Computed values

Formula & Space group & Case & Method & Remark & Result \\
\hline
Pt2BeAg & Fm-3m & - & SevenNet-0 (machine-learned potential) & - & elastic constant C11 178.6 GPa; elastic constant C12 212.5 GPa; elastic constant C44 -57.22 GPa \\
Na2NCl & P-6m2 & - & PET-MAD-S 1.6 (machine-learned potential) & - & elastic constant C11 25.04 GPa; elastic constant C12 37.12 GPa; elastic constant C13 4.47 GPa; elastic constant C33 58.88 GPa; elastic constant C44 9.84 GPa \\
Au₂NiAg & F4̄3m, cubic & - & r²SCAN & doubtful: the cell is unstable against strain in DFT & elastic constant C11 129.2 GPa; elastic constant C12 158.0 GPa; elastic constant C44 59.71 GPa \\
CoPt & Pm3̄m, cubic & on the lattice of CoFe & PET-OMat-S (machine-learned potential) & - & elastic constant C11 345.8 GPa; elastic constant C12 586.2 GPa; elastic constant C44 284.3 GPa \\
TiAg & Pm3̄m, cubic & on the lattice of MgAg & SevenNet-l3i5 (machine-learned potential) & - & elastic constant C11 69.79 GPa; elastic constant C12 90.72 GPa; elastic constant C44 44.64 GPa \\
SrZnO2 & P3m1 & at 0.5 GPa & rigid-ion Morse (force field) & doubtful: it relaxed to a cell whose proportions differ from the given one's by over 8% & elastic constant C11 71.29 GPa; elastic constant C12 51.14 GPa; elastic constant C13 58.34 GPa; elastic constant C33 177.0 GPa; elastic constant C44 -20.90 GPa \\
Cs₂CuCl₄ & I4/mmm, tetragonal & - & SevenNet-l3i5 (machine-learned potential) & - & elastic constant C11 21.39 GPa; elastic constant C12 13.93 GPa; elastic constant C13 9.66 GPa; elastic constant C33 30.73 GPa; elastic constant C44 0.22 GPa \\
SnPI & P3m1 & - & PBE+D3(BJ) & doubtful: the cell is unstable against strain in DFT & elastic constant C11 74.45 GPa; elastic constant C12 36.34 GPa; elastic constant C13 14.77 GPa; elastic constant C33 24.44 GPa; elastic constant C44 -11.29 GPa \\
Li2Be2CTe & P4mm & - & GGA-PBE & doubtful: the cell is unstable against strain in DFT & elastic constant C11 153.5 GPa; elastic constant C12 51.02 GPa; elastic constant C13 15.86 GPa; elastic constant C33 71.89 GPa; elastic constant C44 -21.63 GPa \\
fluorite-type NiSi₂ & - & - & GFN1-xTB (tight binding) & - & elastic constant C11 94.73 GPa; elastic constant C12 98.84 GPa; elastic constant C44 18.72 GPa \\
K₂PtSi₂ & P3̄m1, trigonal & - & PET-MAD-S 1.6 (machine-learned potential) & - & elastic constant C11 -2.33 GPa; elastic constant C12 37.17 GPa; elastic constant C13 2.08 GPa; elastic constant C33 235.9 GPa; elastic constant C44 -4.71 GPa \\
SbTaC₂ & R3m, rhombohedral & - & PBE+D3(BJ) & doubtful: the cell is unstable against strain in DFT & elastic constant C11 215.3 GPa; elastic constant C12 79.45 GPa; elastic constant C13 6.05 GPa; elastic constant C33 45.04 GPa; elastic constant C44 -12.11 GPa \\